DFT results

According to optB88-vdW//rev-vdW-DF2, SiH3Cl adsorbed on Ir(111) (remark: the same calculation in rev-vdW-DF2 missed its lab check on binding energies; some starts fell apart, so it may be short-lived) has a harmonic Gibbs free energy of adsorption at 10 Pa and 200 °C of 0.63 eV, a harmonic Gibbs free energy of adsorption at 10 Pa and 300 °C of 0.84 eV and a harmonic Gibbs free energy of adsorption at 10 Pa and 400 °C of 1.06 eV. According to RPBE//rev-vdW-DF2, Mo(321) with adsorbed HI (remark: the same calculation in rev-vdW-DF2 missed its lab check on binding energies) has a harmonic Gibbs free energy of adsorption at 10 Pa and 200 °C of 0.67 eV, a harmonic Gibbs free energy of adsorption at 10 Pa and 300 °C of 0.89 eV and a harmonic Gibbs free energy of adsorption at 10 Pa and 400 °C of 1.11 eV. According to r²SCAN+rVV10//rev-vdW-DF2, Ru(0001) with adsorbed C6H6 (remark: the same calculation in rev-vdW-DF2 missed its lab check on binding energies) has a harmonic Gibbs free energy of adsorption at 10 Pa and 200 °C of -1.66 eV, a harmonic Gibbs free energy of adsorption at 10 Pa and 300 °C of -1.41 eV and a harmonic Gibbs free energy of adsorption at 10 Pa and 400 °C of -1.16 eV. At the r²SCAN+rVV10//rev-vdW-DF2 level, SiHCl3(ads) on NiSi(111) with Ni/Si termination (remark: the same calculation in rev-vdW-DF2 missed its lab check on binding energies) shows a harmonic Gibbs free energy of adsorption at 10 Pa and 200 °C of 0.76 eV, a harmonic Gibbs free energy of adsorption at 10 Pa and 300 °C of 1.00 eV and a harmonic Gibbs free energy of adsorption at 10 Pa and 400 °C of 1.23 eV. At the r²SCAN+rVV10//rev-vdW-DF2 level, SiH2F2 adsorbed on Si-terminated ZrSi2(021) (axes c < a < b) (remark: the same calculation in rev-vdW-DF2 missed its lab check on binding energies) shows a harmonic Gibbs free energy of adsorption at 10 Pa and 200 °C of 0.79 eV, a harmonic Gibbs free energy of adsorption at 10 Pa and 300 °C of 1.02 eV and a harmonic Gibbs free energy of adsorption at 10 Pa and 400 °C of 1.25 eV. According to r²SCAN+rVV10//rev-vdW-DF2, CH3CCH* on Si-terminated t-MoSi2(112) (remark: the same calculation in rev-vdW-DF2 missed its lab check on binding energies) has a harmonic Gibbs free energy of adsorption at 10 Pa and 200 °C of -0.95 eV, a harmonic Gibbs free energy of adsorption at 10 Pa and 300 °C of -0.67 eV and a harmonic Gibbs free energy of adsorption at 10 Pa and 400 °C of -0.39 eV. According to optB88-vdW//rev-vdW-DF2, surface-bound SiBr3Cl on silicon-terminated C54-TiSi2(111) (remark: the same calculation in rev-vdW-DF2 missed its lab check on binding energies) has a harmonic Gibbs free energy of adsorption at 10 Pa and 200 °C of 0.72 eV, a harmonic Gibbs free energy of adsorption at 10 Pa and 300 °C of 0.98 eV and a harmonic Gibbs free energy of adsorption at 10 Pa and 400 °C of 1.23 eV. According to r²SCAN+rVV10//rev-vdW-DF2, Rh(111) with adsorbed CH3C(CH3)NH (remark: the same calculation in rev-vdW-DF2 missed its lab check on binding energies; the slab's lower magnetic state isn't used) has a harmonic Gibbs free energy of adsorption at 10 Pa and 200 °C of -0.50 eV, a harmonic Gibbs free energy of adsorption at 10 Pa and 300 °C of -0.21 eV and a harmonic Gibbs free energy of adsorption at 10 Pa and 400 °C of 0.08 eV. According to optB88-vdW//rev-vdW-DF2, Si2H6 adspecies on the Si-terminated (011) surface of PtSi (cell axes b < a < c) (remark: the same calculation in rev-vdW-DF2 missed its lab check on binding energies) has a harmonic Gibbs free energy of adsorption at 10 Pa and 200 °C of 0.62 eV, a harmonic Gibbs free energy of adsorption at 10 Pa and 300 °C of 0.83 eV and a harmonic Gibbs free energy of adsorption at 10 Pa and 400 °C of 1.04 eV. At the r²SCAN+rVV10//rev-vdW-DF2 level, the adsorbed SiH3N(C(CH3)(NCH(CH3)2))(CH(CH3)2) species on CoSi2(111) terminated at its Si layer (remark: the same calculation in rev-vdW-DF2 missed its lab check on binding energies) shows a harmonic Gibbs free energy of adsorption at 10 Pa and 200 °C of 0.40 eV, a harmonic Gibbs free energy of adsorption at 10 Pa and 300 °C of 0.70 eV and a harmonic Gibbs free energy of adsorption at 10 Pa and 400 °C of 1.00 eV.